Computed values

compound & space group & method & energy of mixing from CuNbSe3 and LiNbSe3 in the R-3 structure [meV/atom] \\
\hline
LiCuNb2Se6 & R3 & DFT (r2SCAN) & 5.008 \\